Computed values

HSE06 run on monoclinic HfO2 [P21/c], Al on Hf's site next to In on Hf's site, charge -1, spin 1/2, about C1 symmetry, nucleus: Hf with 7 O at 2.03 to 2.29 Å, 2.13 Å from the atom with the most spin (remark: this charge is never the stable one; the isotropic part lacks core polarization) finished: isotropic component of the ¹⁷⁷Hf hyperfine tensor = -24.1 MHz, ¹⁷⁷Hf anisotropic hyperfine parameter b (A∥ = a + 2b) = 0.72 MHz